Calculated properties

With vdW-DF-cx, we obtain for a neutral Cr-on-Ta antisite defect (site 1 of 2) in C₆CrTa₃Ti₂ (C2/m, no. 12) (periodic cell with 24 atoms) a density of states within about 0.4 eV of the Fermi energy of 0.391 states/eV per atom, a spin polarisation in the vicinity of the Fermi level of 18.89 %, a total spin magnetic moment of the cell of 5.002 μ_B and a maximum site-projected spin moment of 1.814 μ_B.
Calculations on a C-on-N substitution (next to 3 Hf and 3 Zr) in HfN₄NbZr₂ (R-3m, no. 166) (doped with 25% carbon) with PBEsol yield a density of states within about 0.4 eV of the Fermi energy of 0.302 states/eV per atom.
With HSE06, we obtain for a (010) surface slab of KLi₂Sb (thickness: approx. 14 Å, indexing: ordered cell) a calculated energy band gap of 1.60 eV.
With HSE03, we obtain for the ordered Mg₀.₂Cd₀.₈O(100) surface (I-4, no. 82) (3.9 Å thick film) a calculated Eg^dir of 1.734 eV.
Calculations on a Be-on-Pd substitution in pyrite-type palladium diselenide (site fraction 1/16) with r2SCAN yield a ΔE_sub of 0.27 eV.
With HSE03, we obtain for AgAs₃Ca₂Cu₄ (C222, no. 21) a density of states within about 0.4 eV of the Fermi energy of 0.238 states/eV per atom.
Calculations on the (10-10) surface of V2W (P-3m1) (14.7 Å film) with HSEsol (remark: doubtful: it includes the strain energy of another functional's geometry) yield an E_surf of 3.34 J/m².
Calculations on the (001) surface of Co3Si (Cmcm) (5.5 Å film) with r2SCAN yield an E_surf of 2.38 J/m².
With PBEsol, we obtain for CuNbO3 (P21/c) an E_form of -1.96 eV per atom.
Calculations on the ordered Rb₀.₅K₀.₅Au(010) surface (Amm2, no. 38) (14.1 Å thick film) with LDA (remark: doubtful) yield a work function of 2.81 eV.
With r2SCAN, we obtain for NbNi₆V (Pmm2, no. 25) a lattice parameter along the a axis of 4.142 Å, a lattice parameter b of 5.012 Å, a length of lattice vector c of 4.427 Å, a density ρ of 8.963 g/cc, a ⟨dNN⟩ of 2.459 Å and an avg. distance from Nb to its 12 NNs of 2.558 Å.
With HSE06, we obtain for the O₈SrV₃(110) surface (C2/m, no. 12) (14.0 Å thick film) an EA of 4.07 eV.
Calculations on a N-on-O substitution (site 2 of 3) in huntite-type Al₃B₄EuO₁₂ (site fraction 1/24) with r2SCAN yield a density of states within about 0.4 eV of the Fermi energy of 0.191 states/eV per atom, a spin polarisation in the vicinity of the Fermi level of 45.99 %, a total spin magnetic moment of the cell of 11 μ_B and a maximum site-projected spin moment of 6.050 μ_B.
With HSEsol, we obtain for SnP2O6F2 (P-3) a calculated Eg^dir of 6.842 eV.
Calculations on a Mo-on-vanadium substitution (site 2 of 3) in Ba₂O₉V₃ (P2₁, no. 4) (site fraction 1/6) with HSE06 (remark: doubtful: the run may have ended in a false, metastable or unconverged electronic or spin state) yield a calculated widest DOS gap near the Fermi level EF of 1.480 eV, a calculated occupied-unoccupied gap of 0.000 eV and a maximum site-projected spin moment of 1.264 μ_B.
With vdW-DF3-opt2, we obtain for the (111) surface of Sc6Sn2N (Fm-3m) (20.5 Å film) (remark: doubtful: it includes the strain energy of another functional's geometry) an E_surf of 1.30 J/m².
Calculations on a B-on-C substitution in C₄CoHgN₄S₄ (I-4, no. 82) (doped with 12.5% boron) with HSE06 yield a calculated occupied-unoccupied gap of 1.563 eV, a total spin magnetic moment of the cell of 7 μ_B and a maximum site-projected spin moment of 2.839 μ_B.
With MACE-MPA-0 (machine-learned potential), we obtain for a neutral Sc-on-Ru antisite defect (site 2 of 3) in FeRu₅Sc₆ (Immm, no. 71) (relative to the pure elements, supercell of 24 atoms) a formation energy of 0.67 eV.
With r2SCAN, we obtain for a neutral La-on-Au antisite defect in Au₂Cu₄La₃ (C2/m, no. 12) (relative to the pure elements, supercell of 27 atoms) a formation energy of 2.46 eV.
Calculations on a neutral Mo vacancy in Rb2MoBr5I (I4mm) (36-atom cell) with HSE06 yield a density of states within about 0.4 eV of the Fermi energy of 0.033 states/eV per atom, a spin polarisation in the vicinity of the Fermi level of 42.13 %, a total spin magnetic moment of the cell of 6 μ_B and a maximum site-projected spin moment of 1.641 μ_B.
With r2SCAN, we obtain for a Sb-on-Ge substitution (site 1 of 5) in Ge₅Mo₃Si₃V (Pm, no. 6) (site fraction 1/10) a lattice parameter along the a axis of 6.301 Å, a lattice parameter b of 3.401 Å, a length of lattice vector c of 8.526 Å, a mean distance between the dopant and its 10 nearest neighbours of 2.826 Å and a lattice volume change on a per-atom basis of 1.915 %.
With LDA, we obtain for Al substituting for Ga in Ca3Pt4Ga4 (I-42m) (1 in 12) a density of states within about 0.4 eV of the Fermi energy of 0.337 states/eV per atom.
With PBEsol, we obtain for the CMgTi₂(11-20) surface (R3m, no. 160) (6.1 Å thick film) a work function of 3.32 eV.
Calculations on an In-on-Zr substitution in rock-salt zirconium nitride (Fm-3m, no. 225) (site fraction 1/16) with r2SCAN+D3(BJ)-ATM yield a density of states within about 0.4 eV of the Fermi energy of 0.293 states/eV per atom.